First-principles data

PBEsol run on bare Si(100), with buckled dimers (p(2×2)), band of the symmetric C-H stretch of CH3 bonded to C (4 modes per cell) at the reacting site after the step Hf(NEtMe)4 → Hf(NEtMe)3* + NEtMe*, 1.2 nm² cell (remark: not checked against measurements; the product may have lower forms) finished: infrared intensity (per cell, field normal to the surface) = 22 km/mol